Calculated properties

compound	symmetry	case	method	remark	result
bixbyite indium(III) oxide	-	C atom occupying an O lattice site adjacent to a H interstitial defect (C$_{\mathrm{O}}$–H$_{\mathrm{i}}$), N↑ − N↓ equivalent to 0 μB at q = +3 and 1 μB at q = +2, higher-lying local minimum at q = +3	HISS	it has rearranged away from the named sites; one charge is never the lowest (negative U); such values missed their lab check	relaxation energy (charge +3, from the geometry of charge +2) 1.38 eV; Huang Rhys factor (charge +3, from the geometry of charge +2) 54; effective phonon energy (charge +3, along the +3/+2 configuration coordinate) 23 meV; relaxation energy (charge +2, from the geometry of charge +3) 1.43 eV; Huang Rhys factor (charge +2, from the geometry of charge +3) 45; effective phonon energy (charge +2, along the +3/+2 configuration coordinate) 29 meV
amorphous SiO2 with 4.1 F per nm²	-	O atom (bonded to C and Si; one of 3 alike) of intact adsorbed (3-aminopropyl)triethoxysilane, coverage 0.69 per nm²	r2SCAN+rVV10	one small patch, and a learned potential made the glass; the surface is metastable, as it has a lower form	bond length O-C 1.43 Å; bond length O-Si 1.63 Å; height above the adsorbate-free surface's top heavy atom 1.6 Å
atomic phosphorus at the coherent boundary between (111)-oriented Cu and two-layer h-BN	-	A = 0.66 nm² per solute, coincidence lattice of 1:1 surface meshes, azimuthal rotation 0°, BN strained by 0.7% and 0.7%	RPBE+D4	the same calculation in r2SCAN missed its lab check; an idealized interface, with no sites tried inside the BN	Rice-Wang change in the work of separation per solute atom (negative if embrittling) (solute on the Cu fracture surface) -0.02 eV
amorphous InGaZnO$_{4}$ quenched at 3 K/ps	-	O atom (of a hydroxyl; neighbours Zn at 2.01 Å (which has 4 O), In at 2.28 Å (6 O), In at 2.30 Å (5 O); H at 0.987 Å; 0.99 Å from the defect) at interstitial H (charge +1; as a hydroxyl; nearest metals Zn at 2.4 Å, In at 2.6 Å, In at 2.7 Å, Zn at 2.9 Å and Zn at 3.0 Å), broadening of 1 eV, energy axis shifted so the ZnO peak matches experiment	r2SCAN with a full core hole	such values missed their lab check; a learned potential made the glass	onset of the O K-edge absorption (where the cross-section reaches 0.25 Mb) 533.49 eV; centroid of the O K-edge absorption (over 528 to 548 eV) 539.18 eV; peak energy of the O K-edge absorption (1st of 3 peaks) 535.2 eV; peak energy of the O K-edge absorption (2nd of 3 peaks) 538.3 eV; peak energy of the O K-edge absorption (3rd of 3 peaks) 545.3 eV
monoclinic zirconium dioxide	P2$_{1}$/c	Ga atom occupying a Zr lattice site adjacent to an O vacancy (Ga$_{\mathrm{Zr}}$–V$_{\mathrm{O}}$), charge 0, spin 1/2, on the O site with 3 Zr at a mean 2.09 Å, about C1 symmetry, nucleus: O with 1 Ga at 1.91 Å and 2 Zr at 2.04 to 2.16 Å, 4.04 Å from the atom with the most spin	r2SCAN on HSE06 geometries	this charge is never the stable one	quadrupole coupling eQVzz/h of ¹⁷O -2.54 MHz; net spin on the atom (in its Voronoi cell) 0.032 electrons
single W adatom on a single pseudomorphic layer of Rh on Ir(111)	-	-	RPBE	not checked against measurements; the added element's arrangement is assumed	hopping diffusion barrier in the easiest direction 0.523 eV
F on O's site in amorphous In-Ga-Zn oxide (In:Ga:Zn = 3:1:1)	-	mean over sites	HSE06 (relaxed in HSE06)	a learned potential made the glass; not checked against measurements; the sites that gave a value needn't be typical; some of the neutral vacancies are shallow in r2SCAN, and may ionise in a larger cell	Fermi level, counted upwards from the conduction band minimum, at which the ion takes two electrons and parts into a neutral O vacancy and a distant ion (charge +1) 0.79 eV
clean, distorted cubic TaN(100) surface	-	Si atom (bonded to 3 H and N, and to N of the surface) of intact adsorbed SiH3(NiPr2), adsorbate coverage of 0.65 per nm²	r2SCAN+rVV10	the thin slab distorts; the surface is metastable, as it has a lower form; at best metastable, as a reacted form is lower	shortest bond length Si-H 1.56 Å; longest bond length Si-H 1.65 Å; bond length Si-N 1.74 Å; bond length Si-N (to the surface) 1.75 Å; height above the adsorbate-free surface's top heavy atom 1.2 Å
hexagonal niobium disilicide	P6$_{2}$22	Rh impurity, chemical-potential range limited by precipitation of the pure elements or by vacancies forming spontaneously, without other compounds as competing phases	PBEsol on r2SCAN geometries	the same calculation in r2SCAN missed its lab check; this route is in doubt	equilibrium activation energy of diffusion by Nb vacancies, from its most stable site (Nb-rich) 9.11 eV; equilibrium activation energy of diffusion by Nb vacancies, from its most stable site (Si-rich) 6.52 eV
H interstitial near the interfaces of Hf$_{0.5}$Zr$_{0.5}$O$_{2}$ on SiO$_{2}$ on Si(001)	-	amorphous SiO$_{2}$ side, 0.7 Å from Si/SiO$_{2}$ interface 1 at the upper Si(001) face, +1 charge state bonded to 2 Si, -1 state to 1 Si	TASK	one site in one model; a metastable level in HSE06; its rebonding leaves an atom further out short of a bond; not converged with the cell's size; its depth differs with its charge; the same calculation in HSE06 missed its lab check	transition level above valence band of Si (0/-1) 0.11 eV
antipolar orthorhombic (Pbca) HfO$_{2}$ doped with 6.25 cat.% Mg, charge-compensated by oxygen vacancies on 3.12% of the O sites	-	in-plane lattice fixed to the polar phase's (111) plane at 0% biaxial strain, most stable orientation of this phase, one Hf$_{30}$Mg$_{2}$O$_{62}$ special quasirandom structure	r2SCAN+rVV10	not checked against measurements	energy relative to the polar Pca21 film -11.5 meV per formula unit
gaseous AsCl2(NiPr2)	-	name: dichloro(diisopropylamino)arsine	G0W0@ωB97X-D3(BJ)//ωB97X-D3(BJ)	-	binding energy of occupied level 1 (counted from the highest, with levels of like energy grouped) 8.8 eV; binding energy of occupied level 2 (counted from the highest, with levels of like energy grouped) 10.0 eV; binding energy of occupied level 3 (counted from the highest, with levels of like energy grouped) 10.9 eV; binding energy of occupied level 4 (counted from the highest, with levels of like energy grouped) 11.5 eV; binding energy of occupied level 5 (counted from the highest, with levels of like energy grouped) 11.5 eV; binding energy of occupied level 6 (counted from the highest, with levels of like energy grouped) 11.8 eV
Li/Ti co-doped zinc-blende GaN (2.08% Li and 4.17% Ti, as fractions of cation sites)	-	no applied stress, one SQS realization with cell contents Ga$_{45}$Ti$_{2}$LiN$_{48}$	r2SCAN+rVV10	not checked against measurements	energy relative to the wurtzite phase 22.0 meV per formula unit
a-Ga$_{2}$O$_{3}$	-	Ga atom (bonded to 6 O; to 5 O without the defect; 2.70 Å from the defect) at interstitial H (charge -1; as a hydroxyl; nearest metals Ga at 2.4 Å, Ga at 2.5 Å, Ga at 2.7 Å, Ga at 3.3 Å and Ga at 3.3 Å)	HSE06 on r2SCAN geometries	such values missed their lab check; a learned potential made the glass; metals trap two of the electrons; includes a lasting rearrangement of the glass	quadrupole coupling C_Q of ⁷¹Ga -6.1 MHz
Mo-doped ZnO (P63mc, 1.39% of Zn sites substituted, 5.9×10²⁰ cm⁻³)	-	neutral dopants in a periodic supercell, lattice constants fixed at the undoped r2SCAN values, 3m site symmetry, without SOC	DFT-r2SCAN	the same calculation in HSE06 missed its lab check	rise of the absorption edge (undoped host with as many electrons in rigid bands) 1.353 eV; optical effective mass (undoped host with as many electrons in rigid bands) 0.470 m_e; unscreened plasma energy (undoped host with as many electrons in rigid bands) 1.86 eV
wurtzite AlN	P63mc	Li on Al's site next to Y on Al's site, charge -2, atom: Li with 4 N at 1.99 to 2.12 Å, part of the defect	HSE06 ΔSCF on r2SCAN geometries	such values missed their lab check, which had only other elements	core-level Li 1s binding-energy shift (relative to Li on Al's site at charge -2) 0.07 eV